At the MS-B86bl level, a (110) slab of PtRhScMg (F$\bar{4}$3m) (d$_{slab}$ = 8.9 Å) shows a WF of 4.05 eV.
According to AM05, a (001) slab of NbVO$_{4}$ (C2/m) (d$_{slab}$ = 18.7 Å) has a WF of 3.78 eV.
At the DFT-r2SCAN level, a (110) slab of CuAg$_{2}$Mg (Fm$\bar{3}$m) (d$_{slab}$ = 11.1 Å) shows a WF of 4.26 eV.
At the mBEEF level, the (100) surface of Mg3La2Pd2 (C2/m) (14.4 Å film) shows a WF of 2.99 eV.
According to rMS-RPBEl, a (100) slab of AlTiN (I$\bar{4}$m2) (d$_{slab}$ = 8.3 Å) has a WF of 3.19 eV.
According to rMS-RPBEl, a (100) slab of Pd$_{2}$CaPAs (I4mm) (d$_{slab}$ = 6.3 Å) has a WF of 3.77 eV.
At the DFT-r2SCAN level, the (001) surface of NbGa (I41/amd) (19.7 Å film) shows a WF of 4.02 eV.
At the DFT-r2SCAN level, a (100) slab of AlZn$_{2}$Cu$_{5}$ (I4/mmm) (d$_{slab}$ = 9.3 Å) shows a WF of 4.56 eV.
At the r2SCAN+SOC level, a (11$\bar{2}$0) slab of Ru$_{3}$Nb$_{2}$Ti (P$\bar{3}$m1) (d$_{slab}$ = 8.8 Å) shows a WF of 4.47 eV.
According to DFT-PBEsol, a (100) surface slab of dicobalt nitride (Co$_{2}$N) (approximately 8 Å thick, with Zn on the outermost Co sites) has a WF of 4.38 eV.
According to DFT-PBEsol, a (001) slab of Al$_{8}$Ga$_{2}$V (P$\bar{1}$) (d$_{slab}$ = 6.9 Å) has a WF of 4.48 eV.
At the DFT-HSE06 level, a (010) slab of Pt$_{2}$YLa (Amm2) (d$_{slab}$ = 7.6 Å) shows a WF of 3.13 eV.
At the HSEsol level, a (110) surface slab of AlRhRuNb (approximately 8 Å thick, with Cu on the outermost Al sites) shows a WF of 4.60 eV.
According to DFT-HSE06, the (101) surface of MnAu4Ag (P4/mmm) (9.4 Å film) (remark: not the ground state) has a WF of 4.56 eV.
At the SCAN+rVV10 level, a (110) slab of LaCaS$_{2}$ (P4/mmm) (d$_{slab}$ = 17.2 Å) shows a WF of 1.95 eV.
According to OFR2, a (001) slab of Au$_{3}$Pd$_{2}$Ca$_{2}$ (C2/m) (d$_{slab}$ = 19.2 Å) has a WF of 4.28 eV.
At the r2SCAN+D3(BJ)+SOC level, a (11$\bar{2}$0) slab of YMg$_{2}$As$_{2}$ (P$\bar{3}$m1) (d$_{slab}$ = 10.7 Å) shows a WF of 3.35 eV.
According to DFT (LDA), the (10-10) surface of ScCoGe (P-62m) (22.0 Å film) has a WF of 3.74 eV.
According to DFT-r2SCAN, a (110) surface slab of Al$_{2}$InNi$_{3}$ (approximately 8 Å thick, indexed in the ordered unit cell, with Ga on the outermost Al sites) has a WF of 4.68 eV.
At the DFT-HSE06 level, a (10$\bar{1}$0) surface slab of Sn$_{4}$CuAuPd$_{2}$ (thickness t ≈ 11 Å) shows a WF of 4.29 eV.
At the HSE12 level, a (010) slab of IrTi$_{4}$Zr (C2/m) (d$_{slab}$ = 6.7 Å) shows a WF of 4.22 eV.
According to DFT-PBEsol, the (110) surface of AuNiSb (F-43m) (4.2 Å film) has a WF of 4.75 eV.
According to DFT-PBEsol, a (001) slab of SnRh$_{8}$ (I4/mmm) (d$_{slab}$ = 3.8 Å) has a WF of 5.11 eV.
According to r2SCAN+SOC, the (100) surface of HfZrMo (I4mm) (8.4 Å film) has a WF of 3.30 eV.
At the DFT (LDA) level, the (101) surface of U2SbN2 (I4/mmm) (7.3 Å film) shows a WF of 2.52 eV.
According to DFT-PBEsol, a (100) surface slab of Ni$_{2}$MgSi$_{2}$ (approximately 11 Å thick, indexed in the ordered unit cell, with Cd on the outermost Mg sites) has a WF of 4.85 eV.
According to SOGGA, the (001) surface of Ti5O2 (C2/c) (13.4 Å film) has a WF of 3.04 eV.
According to DFT-HSE06, the (110) surface of AuCu2 (I4/mmm) (10.8 Å film) has a WF of 4.82 eV.
At the DFT (LDA) level, a sheet of Zr2WTiTe8 (C2/m) (2 layers) shows a WF of 5.04 eV.
According to MS0, a (100) slab of SnPd$_{2}$La$_{2}$ (P4/mbm) (d$_{slab}$ = 11.7 Å) has a WF of 2.54 eV.
According to DFT-PBEsol, a (001) slab of CoNb (Pnma) (d$_{slab}$ = 10.0 Å) has a WF of 4.15 eV.
At the DFT-r2SCAN level, a (101) slab of AlZn$_{4}$Ti$_{5}$ (P4/mmm) (d$_{slab}$ = 8.3 Å) shows a WF of 4.04 eV.